DFT results

HRhSe2 (space group Pmn21) by HSE06+D3(BJ) → lowest optical phonon frequency at Γ (imaginary shown as negative) 57.86 1/cm
stannite-type Cu₂CdSiTe₄ by DFT-PBEsol → Voigt–Reuss–Hill shear modulus 22.83 GPa, E_VRH 60.28 GPa, c11 76.00 GPa, c12 46.82 GPa, c13 46.36 GPa
hexagonal LiSrP (lithium strontium phosphide) (space group P6₃/mmc) by N12-SX → calculated smallest valence-to-conduction band gap at the same k-point 2.109 eV
tetragonal intermetallic Zn₈PdPt (space group P4/m) by MACE-MPA-0 (machine-learned potential) → lowest optical phonon frequency at Γ (imaginary shown as negative) 77.16 1/cm